Q: What does r2SCAN+rVV10 give for Sn₂Cu in Fm3̄m?
A: The volume is 21.8 A^3/atom.

Task: estimate the r2SCAN+D3(BJ)+SOC result for CuRhLa₂C in P4/mmm.
Answer: volume 21.4 A^3/atom